r2SCAN+rVV10 gives an isolated slab with 8 metal-atom layers built from bulk ferroelectric Pca21 HfO2 in the (011) orientation (polar along c, each face carrying 4 H2O per 37 Å² surface cell) (remark: not checked against measurements; some molecules are loosely bound and turn easily; sensitive to the arrangement of H) a vacuum level step across the film (positive-polarization side minus negative-polarization side) of -1.32 eV.

r2SCAN on r2SCAN+rVV10 geometries predicts that a free-standing (011) film of 8 cation layers cut from polar orthorhombic (Pca21) ZrO2 (polar axis c, with 1 × (NH2⁻ added on the positive face and H⁺ added on the negative face) per 38 Å² cell) (remark: not checked against measurements; sensitive to the arrangement of H) has a vacuum level step across the film (positive-polarization side minus negative-polarization side) of 0.85 eV.

LDA on r2SCAN+rVV10 geometries gives an isolated slab with 8 metal-atom layers built from bulk ferroelectric Pca21 Hf0.5Zr0.5O2 in the (001) orientation (polar axis along c, alternating Hf and Zr planes, 2 H2O adsorbed on each surface and 1 H⁺ transferred from the positive to the negative surface per 26 Å² cell) (remark: not checked against measurements; sensitive to the arrangement of H) a vacuum level step across the film (positive-polarization side minus negative-polarization side) of 0.61 eV.